4H-SiC (space group P63mc), vanadium (V, which isn't a vacancy) on Si's site next to interstitial C, 4H polytype, charge +1, spin 1, on the quasi-cubic site of Si, about C3v symmetry, nucleus: C with 1 C at 1.32 Å and 1 V at 1.75 Å, part of the defect, 1.75 Å from the atom with the most spin
functional: hybrid DFT (HSE06)
remark: the ground state is unsure
principal ¹³C hyperfine coupling constant of smallest magnitude: 4.78 MHz
intermediate-magnitude principal value of the ¹³C hyperfine tensor: 4.78 MHz
¹³C hyperfine principal value A_zz (largest in magnitude): -15.7 MHz
core contribution to A_iso(¹³C): -19.4 MHz

C (space group Fd-3m), Au on C's site, charge +2, spin 1/2, about C3v symmetry, nucleus: C with 4 C at 1.50 to 1.56 Å and 1 Au at 2.54 Å, 1.5 Å from the atom with the most spin, mean of 3 alike
functional: hybrid DFT (HSE06)
principal ¹³C hyperfine coupling constant of smallest magnitude: -15.6 MHz
intermediate-magnitude principal value of the ¹³C hyperfine tensor: -19.9 MHz
¹³C hyperfine principal value A_zz (largest in magnitude): -21.2 MHz
core contribution to A_iso(¹³C): 1.11 MHz